DFT results

With r2SCAN+rVV10, we obtain for the band of the bend of OH bonded to Si (mixed with the Si-O stretch of OH bonded to Si; motion of the slab's own bonds; the lower in wavenumber of 2 such; 4 modes per cell) at the reacting site after the step O-H* + MoOCl4 → O-MoOCl3* + HCl on α-cristobalite SiO2(101) with 4.9 single silanols per nm² (1.6 nm² cell) (remark: not checked against measurements; the product may have lower forms) an absolute IR intensity A per cell (E-field perpendicular to the surface) of 200 km/mol.